First-principles data

Q: What does PBE give for Au6InY [Pmm2]?
A: The net magnetic moment is 0.00 μB/atom.

Task: estimate the PBE result for Cs2RbMnF6 [P4/mnc].
Answer: net magnetic moment 0.40 μB/atom

Task: estimate the r²SCAN0 result for AlKO8Si3 [Cm].
Answer: net magnetic moment 0.00 μB/atom

Q: What does r2SCAN give for Li2CeSe2S [Cmmm]?
A: The net magnetic moment is 0.00 μB/atom.